{"formula": "an isolated pair of neutral Cl and Fe atoms", "case": "lowest electronic state found, classical scattering by the repulsive part of the potential, by centre-of-mass energy", "xc": "scalar-relativistic PBE0", "remark": "not checked against measurements", "transport cross section at 100 eV [Å²]": 2.99, "transport cross section at 300 eV [Å²]": 1.79, "transport cross section at 1000 eV [Å²]": 0.926, "transport cross section at 3000 eV [Å²]": 0.434}
{"formula": "an isolated pair of neutral Xe and Ta atoms", "case": "lowest electronic state found, classical scattering by the repulsive part of the potential, by centre-of-mass energy", "xc": "scalar-relativistic PBE0", "remark": "not checked against measurements", "transport cross section at 100 eV [Å²]": 6.01, "transport cross section at 300 eV [Å²]": 3.79, "transport cross section at 1000 eV [Å²]": 2.13, "transport cross section at 3000 eV [Å²]": 1.20}
{"formula": "isolated neutral Mg–Xe atom pair", "case": "lowest state found, classical two-body scattering using the repulsive portion of V(R), COM collision energy", "xc": "scalar-relativistic ωB97M-V", "remark": "not checked against measurements", "transport cross section at 100 eV [Å²]": 4.25, "transport cross section at 300 eV [Å²]": 2.38, "transport cross section at 1000 eV [Å²]": 1.19, "transport cross section at 3000 eV [Å²]": 0.555}
{"formula": "isolated neutral Ga–As atom pair", "case": "lowest state found, classical two-body scattering using the repulsive portion of V(R), COM collision energy", "xc": "scalar-relativistic Hartree-Fock", "remark": "not checked against measurements", "transport cross section at 100 eV [Å²]": 3.73, "transport cross section at 300 eV [Å²]": 2.35, "transport cross section at 1000 eV [Å²]": 1.33, "transport cross section at 3000 eV [Å²]": 0.679}
{"formula": "an isolated pair of neutral S and Cs atoms", "case": "lowest electronic state found, classical scattering by the repulsive part of the potential, by centre-of-mass energy", "xc": "scalar-relativistic MP2", "remark": "not checked against measurements", "transport cross section at 100 eV [Å²]": 4.82, "transport cross section at 300 eV [Å²]": 2.84, "transport cross section at 1000 eV [Å²]": 1.39}
{"formula": "isolated neutral Ga–Zr atom pair", "case": "lowest state found, classical two-body scattering using the repulsive portion of V(R), COM collision energy", "xc": "scalar-relativistic LDA", "remark": "not checked against measurements", "transport cross section at 100 eV [Å²]": 4.21, "transport cross section at 300 eV [Å²]": 2.59, "transport cross section at 1000 eV [Å²]": 1.42, "transport cross section at 3000 eV [Å²]": 0.758}
{"formula": "isolated neutral Ca–Zr atom pair", "case": "lowest state found, classical two-body scattering using the repulsive portion of V(R), COM collision energy", "xc": "scalar-relativistic CCSD(T)", "remark": "not checked against measurements; less sure, as one determinant describes the pair poorly", "transport cross section at 100 eV [Å²]": 4.21, "transport cross section at 300 eV [Å²]": 2.52, "transport cross section at 1000 eV [Å²]": 1.29}
{"formula": "isolated neutral Cu–Hg atom pair", "case": "lowest state found, classical two-body scattering using the repulsive portion of V(R), COM collision energy", "xc": "scalar-relativistic r²SCAN", "remark": "not checked against measurements", "transport cross section at 100 eV [Å²]": 4.68, "transport cross section at 300 eV [Å²]": 2.99, "transport cross section at 1000 eV [Å²]": 1.68, "transport cross section at 3000 eV [Å²]": 0.941}
{"formula": "an isolated pair of neutral Y and Tc atoms", "case": "lowest electronic state found, classical scattering by the repulsive part of the potential, by centre-of-mass energy", "xc": "scalar-relativistic CCSD(T)", "remark": "not checked against measurements; less sure, as one determinant describes the pair poorly", "transport cross section at 100 eV [Å²]": 4.50, "transport cross section at 300 eV [Å²]": 3.00, "transport cross section at 1000 eV [Å²]": 1.71, "transport cross section at 3000 eV [Å²]": 0.891}
{"formula": "isolated neutral Sc–Rh atom pair", "case": "lowest state found, classical two-body scattering using the repulsive portion of V(R), COM collision energy", "xc": "scalar-relativistic LDA", "remark": "not checked against measurements", "transport cross section at 100 eV [Å²]": 3.59, "transport cross section at 300 eV [Å²]": 2.35, "transport cross section at 1000 eV [Å²]": 1.33, "transport cross section at 3000 eV [Å²]": 0.677}
{"formula": "isolated neutral Sc–Pd atom pair", "case": "lowest state found, classical two-body scattering using the repulsive portion of V(R), COM collision energy", "xc": "scalar-relativistic LDA", "remark": "not checked against measurements", "transport cross section at 100 eV [Å²]": 3.75, "transport cross section at 300 eV [Å²]": 2.40, "transport cross section at 1000 eV [Å²]": 1.35, "transport cross section at 3000 eV [Å²]": 0.686}
{"formula": "isolated neutral Ne–Ni atom pair", "case": "lowest state found, classical two-body scattering using the repulsive portion of V(R), COM collision energy", "xc": "scalar-relativistic Hartree-Fock", "remark": "not checked against measurements", "transport cross section at 100 eV [Å²]": 2.58, "transport cross section at 300 eV [Å²]": 1.44, "transport cross section at 1000 eV [Å²]": 0.679, "transport cross section at 3000 eV [Å²]": 0.315}